Computed values

compound; space group; method; remark; result
AlScB2N4; #156; DFT (LDA); -; electron effective mass 0.46 m_e
Gd2O2Te; #139; PBE0; doubtful: the step to a band edge, which was taken from another method's bands, may not hold here; calculated band gap 3.0 eV